First-principles data

Formula & Symmetry & Method & Absorption of a small sphere in water (400 to 700 nm) [μm²/μm³] & Absorption of a small sphere in water (700 to 1350 nm) [μm²/μm³] \\
\hline
Hf-Ta-W compound HfTa$_5$W$_6$ & Immm, #71 & r²SCAN & 15 & 4.6 \\
Ba2AgTe & Cmcm & r2SCAN+rVV10 & 16 & 14 \\
As$_2$Ni$_7$Sb$_2$Zn & I4/mmm, #139 & r²SCAN & 17 & 3.5 \\
Cu-Au-Zn compound CuAuZn$_2$ & I4/mmm, #139 & r²SCAN & 22 & 1.0 \\
magnesium gold arsenide (MgAuAs) & F-43m, #216 & r²SCAN & 9.2 & 6.3 \\
CaZnIn2 & Cmcm & r²SCAN & 10 & 4.0 \\
Sr-In-Ga compound Sr$_2$In$_2$Ga & C2/m, #12 & r²SCAN & 15 & 4.6 \\
MgPt6Al & P4/mmm & r²SCAN & 11 & 4.7 \\
BaNi2Sb2 & C2/m & r²SCAN & 22 & 7.6 \\
As$_3$GeP$_2$Zr$_6$ & C2/m, #12 & r²SCAN & 15 & 7.1 \\
sodium iridium arsenide (NaIrAs) & P4/nmm, #129 & r²SCAN & 13 & 9.1 \\
TiMnPt2 & P4/mmm & r²SCAN & 10 & 3.0 \\
chromium aluminum boride (Cr$_2$AlB$_2$) & P4/mbm, #127 & r²SCAN & 13 & 3.6 \\
iron niobium sulfide (FeNb$_3$S$_6$) & P6$_3$22, #182 & r²SCAN & 7.3 & 3.8 \\
SrNiIrP2 & I-4m2 & r²SCAN & 24 & 9.2 \\
Pd-Ag-Bi compound Pd$_4$Ag$_3$Bi & I4/mmm, #139 & r²SCAN & 21 & 5.0 \\
Sc-Ti-Zn compound Sc$_2$TiZn & P4/mmm, #123 & r²SCAN & 19 & 6.0 \\
Sc-Nb-Rh compound ScNbRh$_6$ & Fm-3m, #225 & r²SCAN & 9.1 & 3.0 \\
InPo & R3m, #160 & r2SCAN+rVV10 & 5.5 & 0.94 \\
uranium rhenium silicide (U$_4$Re$_7$Si$_6$) & Im-3m, #229 & r²SCAN & 9.5 & 3.0 \\
Ir2GaAl3 & Pmc21 & r²SCAN & 11 & 5.8 \\
Pd-Pt-Bi compound Pd$_6$PtBi$_2$ & C2/m, #12 & r²SCAN & 16 & 4.4 \\
Hf-Mn-Fe compound HfMnFe & Imma, #74 & r²SCAN & 12 & 4.5 \\
Pd3Se2 & R32 & r²SCAN & 26 & 5.1 \\